Calculations on the reaction RuCp2* + H* → Ru(Cp)* + CpH* on Ru(0001) with harmonic transition-state theory on rev-vdW-DF2 (remark: this method missed its lab check on barriers; the path may rise further; only an estimate, as no saddle converged) yield a log10(kf/s⁻¹) at 200 °C, per site at unit coverages of 1.7, a log10(kf/s⁻¹) at 300 °C, per site at unit coverages of 3.5, a log10(kf/s⁻¹) at 400 °C, per site at unit coverages of 4.8 and a lg(k_rev/s⁻¹) at 300 °C, site-normalised, unit coverages of -10.0.